Computed values

Mg₂Rh (space group I4/mmm, no. 139), (110) surface, 4.5 Å thick film by PBEsol => work function 3.91 eV